DFT results

Task: estimate the r²SCAN+rVV10 result for orthorhombic AgTe<sub>2</sub> in Pnnm.
Answer: nearest neighbours (Te–Te) 2.71 Å and nearest neighbours (Ag–Te) 2.91 Å

Task: estimate the r²SCAN result for Ti2Cr4Ga3C3 in C2/c.
Answer: nearest neighbours (Cr–C) 1.98 Å, nearest neighbours (Ti–C) 2.10 Å and nearest neighbours (Cr–Ga) 2.67 Å

Task: estimate the r²SCAN result for trigonal Nb<sub>3</sub>Fe<sub>8</sub>Ir in P3m1.
Answer: nearest neighbours (Fe–Fe) 2.38 Å, nearest neighbours (Nb–Fe) 2.72 Å and nearest neighbours (Fe–Ir) 2.74 Å

Q: What does r²SCAN give for Na2Cu2MnSe4 in C2/m?
A: The nearest neighbours (Cu–Se) is 2.42 Å, the nearest neighbours (Mn–Se) is 2.58 Å and the nearest neighbours (Na–Se) is 3.03 Å.

Q: What does r²SCAN+rVV10 give for monoclinic BaSnTe<sub>3</sub> in C2/m?
A: The nearest neighbours (Sn–Te) is 2.73 Å and the nearest neighbours (Ba–Te) is 3.54 Å.

Task: estimate the r²SCAN result for hexagonal CaCdSn in P-62m.
Answer: nearest neighbours (Cd–Sn) 2.92 Å and nearest neighbours (Ca–Sn) 3.26 Å

Q: What does r²SCAN give for SrPdPtAl2 in #129?
A: The nearest neighbours (Pd–Al) is 2.52 Å, the nearest neighbours (Pt–Al) is 2.54 Å and the nearest neighbours (Sr–Pd) is 3.32 Å.

Task: estimate the r²SCAN+rVV10 result for monoclinic NaBeInBr<sub>4</sub> in P2<sub>1</sub>/m.
Answer: nearest neighbours (Be–Br) 2.18 Å, nearest neighbours (Na–Br) 2.91 Å and nearest neighbours (In–Br) 3.22 Å